First-principles data

Crystal  Symmetry  System  Theory  Result
gold chromium telluride AuCrTe₂  No. 166  (10-10) facet, film 3.4 angstroms in thickness  DFT-PBEsol  mean distance to the nearest neighbour 2.566 Å; distance between the film's outermost nuclei 3.715 Å; shortest distance between two atoms 2.548 Å
Ir-Ni compound Ir₃Ni  No. 47  (110) facet, film 6.5 angstroms in thickness  DFT-r2SCAN  mean distance to the nearest neighbour 2.591 Å; distance between the film's outermost nuclei 4.257 Å; shortest distance between two atoms 2.552 Å
tungsten mercury thallium fluoride WHg₂TlF₆  No. 71  (001) facet, film 9.7 angstroms in thickness  DFT-r2SCAN  mean distance to the nearest neighbour 2.254 Å; distance between the film's outermost nuclei 8.583 Å; shortest distance between two atoms 1.854 Å
K2TeBr4I2  C2/m  (001) surface, 19.3 Å film  DFT-HSE06  mean distance to the nearest neighbour 2.914 Å; distance between the film's outermost nuclei 17.73 Å; shortest distance between two atoms 2.707 Å
Pt-Au compound Pt₅Au₄  No. 139  (110) facet, film 12.0 angstroms in thickness  DFT-r2SCAN  mean distance to the nearest neighbour 2.771 Å; distance between the film's outermost nuclei 10.20 Å; shortest distance between two atoms 2.707 Å
scheelite-type BaWO₄ (001)  No. 88  film 6.3 angstroms in thickness  DFT-r2SCAN  mean distance to the nearest neighbour 1.944 Å; distance between the film's outermost nuclei 4.873 Å; shortest distance between two atoms 1.772 Å
manganese germanide Mn₂Ge  -  (10-10)-cut slab, ≈14 Å thick, Mn → Fe substitution at the outermost Mn sites  DFT-PBEsol  mean distance to the nearest neighbour 2.398 Å; height between the outermost atoms 13.22 Å; distance from a replaced site to the nearest atom of the rest of the film 2.310 Å
Nb3IrPt2  P4/mmm  (101) surface, 5.5 Å film  DFT-r2SCAN  mean distance to the nearest neighbour 2.685 Å; distance between the film's outermost nuclei 4.523 Å; shortest distance between two atoms 2.653 Å